Calculated properties

crystal; symmetry; method; result
Pd2LaBaSb2; No. 164; PET-MAD-S 1.6 (machine-learned potential); "elastic stiffness c44 27.62 GPa; Hill-averaged Poisson ratio 0.304; isotropic aggregate VP 3.731 km s⁻¹; transverse sound velocity vt of the polycrystalline aggregate 1.979 km s⁻¹; Debye temperature ΘD from the average sound velocity 218.1 K"
ordered ZnSn0.5Ge0.5O3; No. 146; GGA-PBEsol; heat of formation -1.60 eV/atom
SnPbY2O6; No. 148; BLYP; heat of formation -2.51 eV/atom
W2InLuO8; No. 164; r²SCAN; heat of formation -2.48 eV/atom